We ran r²SCAN+rVV10 on GeAs2Te4 in R-3m (+2.4% biaxial strain in the (0001) plane, other dimensions held) and found that its energy relative to the unstrained cell is 11.51 meV/atom and its mean in-plane stress, positive in tension is 2.619 GPa.